{"compound": "amorphous InGaZnO4 quenched at 270 K/ps", "system": "O atom (bonded to 2 In and 2 Zn at 1.93 to 2.26 Å), defect-free, quenched sample 8", "method": "HSE06 on r2SCAN geometries", "remark": "such values missed their lab check; a learned potential made the glass", "¹⁷O QCC (C_Q) [MHz]": -1.60}